## Bi1 Sc4 Se3 (Pmmm, #47), neutral Se interstitial (Se$_{\mathrm{i}}$), supercell of 32 atoms
r²SCAN results
N(E) within ~0.4 eV of E$_{F}$: 0.509 states/eV per atom

## Mo2 S8 Ta1 W1 (Pm, #6), neutral W-on-Mo antisite (W$_{\mathrm{Mo}}$) (site 2 of 2), supercell of 24 atoms
r2SCAN+D3(BJ) results
N(E) within ~0.4 eV of E$_{F}$: 0.219 states/eV per atom

## Cu2 Ga4 Ni1 Sr1 (R-3m, #166), Pd substitutional on Ni (Pd$_{\mathrm{Ni}}$), site fraction 1/4
r²SCAN results
N(E) within ~0.4 eV of E$_{F}$: 0.332 states/eV per atom

## Sc1 Zn2 (P6$_{3}$/mmc, #194), neutral Sc-on-Zn antisite (Sc$_{\mathrm{Zn}}$) (12-fold site), supercell of 36 atoms
r²SCAN results
N(E) within ~0.4 eV of E$_{F}$: 0.754 states/eV per atom

## Ba8 P1 Pd3 (R-3m, #166), S substitutional on P (S$_{\mathrm{P}}$), site fraction 1/4
r²SCAN results
N(E) within ~0.4 eV of E$_{F}$: 0.745 states/eV per atom

## BaMg2Au2 (I4/mmm), Ni substituting for Au, 1 in 10
OFR2 results
N(E) within ~0.4 eV of E$_{F}$: 0.521 states/eV per atom

## P2 Pd5 Sr2 (P4/mmm, #123), neutral P vacancy (V$_{\mathrm{P}}$), supercell of 36 atoms
PBEsol results
N(E) within ~0.4 eV of E$_{F}$: 0.374 states/eV per atom

## Co2 Si2 Zr1 (I4/mmm, #139), Zn substitutional on Co (Zn$_{\mathrm{Co}}$), site fraction 1/10
PBEsol results
N(E) within ~0.4 eV of E$_{F}$: 0.594 states/eV per atom

## Ge5 S1 Y8 (I-4, #82)
HSEsol results
N(E) within ~0.4 eV of E$_{F}$: 0.590 states/eV per atom

## BaIn4Ga3 (P4/mmm)
HSE06 results
N(E) within ~0.4 eV of E$_{F}$: 0.285 states/eV per atom

## Mo6PtGa (Pm-3), neutral Ga vacancy, 32-atom cell
MS-PBEl results
N(E) within ~0.4 eV of E$_{F}$: 0.786 states/eV per atom

## hexagonal Fe$_{3}$Sn, Mg substitutional on Fe (Mg$_{\mathrm{Fe}}$), site fraction 1/18
PBEsol results
N(E) within ~0.4 eV of E$_{F}$: 0.798 states/eV per atom
spin polarisation of the electronic states near the Fermi level: -25.46 %
M$_{tot}$ per cell: 37.19 μB
maximum atom-resolved spin moment: 2.304 μB